amorphous InGaZnO$_4$ generated with a cooling rate of 270 K/ps, O atom (bonded to 1 Ga and 3 Zn at 1.97 to 2.03 Å), defect-free, quenched sample 3 / r²SCAN with semicore states (remark: such values missed their lab check; a learned potential made the glass) / electric quadrupole coupling constant C_Q of the O-17 nucleus -3.00 MHz